Computed values

## NaCsPO3F (P21/m)
HSE06 results
computed minimum direct energy gap: 6.36 eV

## Tl3Ca (Pm-3m)
r2SCAN, from the optical spectrum results
plasma frequency of the conduction electrons: 7.33 eV

## HfMgTl2S4 (I-42m)
r2SCAN+rVV10 results
formation energy: -1.2 eV per atom

## SnSrN2 (R-3m)
HSE06 with spin-orbit coupling results
Eg,dir − Eg (HSE06+SOC): 0.00 eV
SOC-induced band gap narrowing (HSE06): 0.00 eV